Simulation summary

We ran BLYP on tetragonal Ta2CrIr in No. 123 (biaxial ε∥ = -3.6%, (001) plane) and found that its mean atomic volume is 15.7 Å³/atom.
When orthorhombic Pd4Al3 in No. 71 is calculated with DFT-r2SCAN, the unit cell dimension a is 2.893 Å, the lattice parameter b is 3.623 Å, the c lattice constant is 19.50 Å, the D_calc is 8.230 g/cm³ and the average nearest-neighbour interatomic distance is 2.588 Å.
We ran PBEsol+DMFT on hexagonal MgNi2In in No. 194 and found that its maximum long-time d-shell magnetic moment in the paramagnetic phase is 0.088 μB, its maximum equal-time d-shell moment is 0.934 μB and its QP mass enhancement is 1.337.
When monoclinic Ba3Sr3P3ICl2 in No. 8 (biaxial ε∥ = -1.2%, (001) plane) is calculated with DFT-PBEsol, the energy relative to the unstrained structure is 1.803 meV per atom and the direction-averaged in-plane stress σip (positive for tension) is -0.735 GPa.
We ran HISS+SOC on monoclinic Cd5ZnSeS3Te2 in No. 8 (biaxial ε∥ = -3%, (010) plane) and found that its calculated band gap is 1.79 eV.
When tetragonal Li2O (lithium oxide) in No. 136 (relaxed from P42/mnm) is calculated with DD-r2SCANH, the calculated lowest direct bandgap is 6.893 eV.
We ran DFT-PBEsol on Zn5S3Te2 in C2 (-1.5% uniaxial strain along [010]) and found that its mean atomic volume is 22.2 Å³/atom.
When orthorhombic FePt2 in No. 71 is calculated with SCAN, the mean density of states in a window of roughly ±0.2 eV centred on EF is 0.610 states/eV per atom, the mean Fermi speed is 4.994 10⁵ m/s, the DOS spin polarization near EF is -16.47 % and the maximum local spin moment is 3.348 μB.
When cubic CrFeCoGe in No. 216 is calculated with DFT-PBEsol (remark: doubtful), the bulk modulus B0 is 207 GPa.
We ran DFT-PBEsol on ZnTaVO6 in P1 (+1% biaxial strain in the (001) plane) (remark: without LO-TO splitting) and found that its maximum zone-center phonon frequency (no LO-TO splitting) is 975 cm⁻¹.
When monoclinic Y6N3S2O in No. 12 is calculated with DFT-r2SCAN, the lowest zone-center optical phonon frequency (negative if imaginary) is 115.4 cm⁻¹.
When LiPtAl2 in Fm-3m is calculated with MS0, the mean density of states in a window of roughly ±0.2 eV centred on EF is 0.234 states/eV per atom and the mean Fermi speed is 10.29 10⁵ m/s.
We ran PET-OMat-S (machine-learned potential) on tetragonal Rh5Co in No. 123 (external pressure of 3 GPa) and found that its max. Γ phonon freq. (computed cell) is 250.1 cm⁻¹.
We ran DFT-r2SCAN on tetragonal BaLaS2F in No. 129 (biaxial ε∥ = +0.5%, (100) plane) and found that its energy relative to the unstrained structure is 0.389 meV per atom and its direction-averaged in-plane stress σip (positive for tension) is 0.481 GPa.
We ran DFT-HSE06 on LiMgSb in P63mc and found that its calculated band gap is 1.61 eV.
We ran DFT-PBEsol on tetragonal ScCoSi in No. 129 and found that its mean atomic volume is 14.8 Å³/atom.
When orthorhombic Ga2AlSbAs2 in No. 21 is calculated with AM05, the mean atomic volume is 20.2 Å³/atom.
When trigonal LaYCN2O2 in No. 156 (external pressure of 5 GPa) is calculated with DFT-PBEsol, the lowest zone-center optical phonon frequency (negative if imaginary) is 103.5 cm⁻¹.
We ran DFT-r2SCAN on NaCd2GaSe4 in I-42m and found that its mean atomic volume is 27.8 Å³/atom.
We ran SevenNet-0 (machine-learned potential) on LaC3O6H3 in R3m and found that its formation enthalpy is -1.53 eV per atom.
When tetragonal K2NbF4 in No. 139 is calculated with PET-MAD-S 1.6 (machine-learned potential) (remark: without LO-TO splitting), the maximum zone-center phonon frequency (no LO-TO splitting) is 545 cm⁻¹.
We ran DFT-PBEsol on Ru2CoAl3 in P4/mmm (remark: without LO-TO splitting) and found that its maximum zone-center phonon frequency (no LO-TO splitting) is 385 cm⁻¹.
We ran DFT-PBEsol on tetragonal Mo2RuCu in No. 99 and found that its Debye temperature from elastic wave velocities is 340.8 K.
We ran PET-OMat-S (machine-learned potential) on trigonal CsLiZnF6 in No. 149 ([11-20]–[1-100] shear strain: +3%) (remark: without LO-TO splitting) and found that its maximum zone-center phonon frequency (no LO-TO splitting) is 441 cm⁻¹.
We ran DFT-PBEsol on trigonal CSi3 in No. 156 and found that its mean density of states in a window of roughly ±0.4 eV centred on EF is 0.209 states/eV per atom.
When Si2CGe in P63mc (-2.25% biaxial strain in the (0001) plane) is calculated with DFT-r2SCAN, the phonon contribution to the basal-plane electrical resistivity at 300 K is 32.04 uOhm cm, the e-ph resistivity at 300 K (I ∥ c) is 55.45 uOhm cm, the EPC constant λ is 0.422 and the electronic mean free path ℓ at 300 K is 6.934 nm.
We ran rVV10 on monoclinic Ti2HgCl4 in No. 12 (external pressure of 1 GPa) (remark: without LO-TO splitting) and found that its maximum zone-center phonon frequency (no LO-TO splitting) is 384 cm⁻¹.
Experimentally, unstrained CdIn2S4 (spinel, Fd-3m) has a band gap of 2.3 eV. When tetragonal CdIn2S4 (cadmium indium sulfide) in No. 121 ([001]–[100] shear strain: +1.5%) is calculated with PBE0+SOC, the calculated band gap is 3.00 eV.
When tetragonal Ga4InAs5 in No. 119 is calculated with GFN1-xTB (tight binding), the VRH shear modulus G is 25.53 GPa, the polycrystalline Young's modulus (Hill) is 66.96 GPa, the C11 is 99.31 GPa, the C12 is 31.05 GPa, the C13 is 46.76 GPa and the C33 is 84.69 GPa.
When trigonal SnMoS3Te in No. 156 is calculated with DFT-PBEsol (remark: doubtful), the mean density of states in a window of roughly ±0.2 eV centred on EF is 0.335 states/eV per atom.
We ran HSE06+D3(BJ) on monoclinic SnHf2S2Se4 in No. 5 and found that its calculated lowest direct bandgap is 0.990 eV and its harmonic mean of the directional hole effective masses is 0.443 m_e.
We ran DFT-PBEsol on monoclinic LuScNb2O8 in No. 8 and found that its static dielectric constant is 25.8.